{"formula": "BiSb₂GaTe₆", "sg": "Cm", "case": "nanosheet, 2-layer", "xc": "rVV10", "energy of cleavage [J m⁻²]": 0.44}
{"formula": "BiAlTe₃ (bismuth aluminum telluride)", "sg": "P2₁/m", "case": "(0 0 1) face, 21.4 Å slab", "xc": "HLE17", "calculated energy gap [eV]": 0.51}
{"formula": "Ca4La", "sg": "R-3m", "case": "(11-20) surface, 7.6 Å film", "xc": "PET-OMat-S (machine-learned potential)", "surface formation energy [J m⁻²]": 0.50}
{"formula": "Ca₃Ni₇SiGe", "sg": "R3m", "xc": "LAK", "density of states within about 0.4 eV of the Fermi energy [states/eV per atom]": 0.538}
{"formula": "YTeBr", "sg": "Pmmn", "xc": "rVV10", "ΔE_f [eV atom⁻¹]": -1.74}
{"formula": "Mg-Cu-In compound MgCu₈In₃", "sg": "P3m1", "case": "Ge on the In site (next to 12 Cu, 3 In and 1 Mg), on 1 of 9 sublattice sites", "xc": "hybrid DFT (HSE06)", "density of states within about 0.4 eV of the Fermi energy [states/eV per atom]": 0.185}
{"formula": "Mg-Y-Zr compound Mg₆Y₂Zr", "sg": "P6/mmm", "case": "(112̄0) face, 8.9 Å slab", "xc": "WC", "E_vac − E_F [eV]": 3.13}
{"formula": "Sn₃S₅Se", "sg": "P31m", "xc": "HSE06+D3", "calculated E_g (direct) [eV]": 2.425, "hole eff. mass (directional harmonic avg.) [m_e]": 3.632}
{"formula": "CsBi₂Br₇ (cesium bismuth bromide)", "sg": "P1̄", "case": "neutral Br vacancy (site 4 of 7), 40-atom supercell, referenced to the pure elements", "xc": "DFT (r2SCAN)", "E_form [eV]": 2.56}
{"formula": "Sc₈GeAs₅", "sg": "I4̄", "case": "Nb on the Sc site (site 2 of 2), on 1 of 16 sublattice sites", "xc": "PET-MAD-S 1.6 (machine-learned potential)", "substitution energy [eV]": 1.39}
{"formula": "ScAgGa", "sg": "P-62m", "case": "(10-10) surface, 6.4 Å film", "xc": "hybrid DFT (HSE06)", "calculated energy gap [eV]": 0.00}
{"formula": "HfTe₃ (hafnium telluride)", "sg": "P2₁/m", "case": "Sn on the Hf site, 12.5% Sn doping", "xc": "r²SCAN+rVV10", "remark": "doubtful", "density of states within about 0.4 eV of the Fermi energy [states/eV per atom]": 0.375}
{"formula": "TiTa₂Ge₆ (titanium tantalum germanide)", "sg": "C222", "case": "(0 0 1) face, 20.2 Å slab", "xc": "DFT (r2SCAN)", "density of states within about 0.2 eV of the Fermi energy [states/eV per atom]": 0.532}
{"formula": "Ta-In compound Ta₃In", "sg": "P4/mmm", "xc": "DFT-PBEsol", "lowest optical phonon frequency at Γ (imaginary shown as negative) [cm⁻¹]": 110.4}
{"formula": "SrMn₂C₂ (strontium manganese carbide)", "sg": "I4/mmm", "case": "(1 0 0) face, 5.3 Å slab", "xc": "DFT (r2SCAN)", "remark": "doubtful", "density of states within about 0.2 eV of the Fermi energy [states/eV per atom]": 0.430, "near-E_F spin polarization [%]": -36.31, "maximum site-projected spin moment [μB]": 3.070}
{"formula": "BaMgH4", "sg": "Cmcm", "case": "(110) surface, 11.8 Å film", "xc": "r²SCAN+SOC", "IP [eV]": 3.49}